LaAuOSe [P4bm] was studied in r2SCAN meta-GGA, where its VB1–VB2 splitting equals 0.00 eV.